Computed values

Within r2SCAN+rVV10, a surface O atom (bonded to H and Si, and to Al of the adsorbate; 0.1 Å above the adsorbate-free surface's top heavy atom) beside intact adsorbed AlCl on α-cristobalite SiO2(101) with 4.9 Q³ silanols/nm² (at a coverage of 0.61/nm²) (remark: at best metastable, as a reacted form is lower) is found to have a r(O-H) of 0.97 Å, a r(O-Si) of 1.67 Å and an interatomic distance of the O-Al bond (substrate to adsorbate) of 2.09 Å.